PSb2Y3 (100) [#139], slab thickness = 6.3 Å by DFT (PBEsol) → calculated band-gap energy 0.0 eV
ordered Sn0.5Ge3.5C [#119] by r2SCAN meta-GGA → modulus of rigidity (Hill average) 51.28 GPa, isotropic Young's modulus in the Voigt–Reuss–Hill (VRH) scheme 128.2 GPa, elastic modulus C11 145.7 GPa, elastic modulus C12 56.49 GPa, elastic modulus C13 53.16 GPa, elastic modulus C33 154.1 GPa
CuSiSr2 [#160], Na dopant on a Sr site (site 2 of 2), sublattice concentration 1/26 by DFT (PBEsol) → electronic DOS in a window of about ±0.4 eV centered on the Fermi energy 0.678 states/eV per atom
BaInPdSn2, (100)-oriented film, film thickness ~10 Å, plane indexed on the ordered lattice, Cd replacing the outermost In atoms by HSE12s+SOC → vacuum work function 3.6 eV
Ba2O6SeSr (110) [#225], slab thickness = 8.8 Å by r2SCAN+SOC → CBM depth below vacuum 2.7 eV
AsHfPd (10-10) [#189], slab thickness = 11.5 Å by SevenNet-0 (machine-learned potential) → surface formation energy 1.0 J/m^2
AgBHg2Se4 [#82], Bi dopant on a Hg site (site 1 of 2), sublattice concentration 1/8 by DFT (PBEsol) (remark: doubtful) → substitution energy 0.8 eV
Co2FeRh [#119] by DFT (PBEsol) → electronic DOS in a window of about ±0.4 eV centered on the Fermi energy 1.455 states/eV per atom, spin polarisation in the vicinity of the Fermi level -6.77 %, largest local magnetic moment (spin contribution) 2.510 μ_B
CaO4Ru [#141], Ir dopant on a Ru site, sublattice concentration 1/8 by r2SCAN meta-GGA → total magnetic moment per cell 1 μ_B, largest local magnetic moment (spin contribution) 0.890 μ_B
Ca2Ga3InZn4 [#115], Sn dopant on an In site, sublattice concentration 1/4 by HSE06 hybrid DFT → electronic DOS in a window of about ±0.4 eV centered on the Fermi energy 0.265 states/eV per atom
CSi7 (100) [#12], slab thickness = 3.7 Å by r2SCAN meta-GGA → vacuum work function 4.8 eV
Cs2KNa3I6 [Cm] by r2SCAN meta-GGA → E_form -1.7 eV/atom